DFT results

At the LC-ωPBE level, a Si dangling bond back-bonded to three N atoms near the interface of Si3N4 on the polar faces of GaN (1.0 Å into the amorphous Si3N4 from interface 2, the N face, (000-1), of GaN against Si3N4, total charge 0, reaction: Si• + H2S → Si-SH + H) (remark: one path at one site in one model; the bonds that change differ from those named; the end was held apart, and is no minimum; the path dips below its end; not checked against measurements) shows a final-state energy relative to the isolated neutral dangling bond and gas-phase H2S of 1.50 eV.